DFT results

Within HSE06 at r2SCAN's lattice, the complex formed by a S-for-C substitution and a vanadium-for-Si substitution in 4H-SiC (space group No. 186) (polytype 4H, total charge Q = +1, local symmetry C_3v) is found to have an average S–Si bond length over 3 bonds to the defect S of 2.176 Å.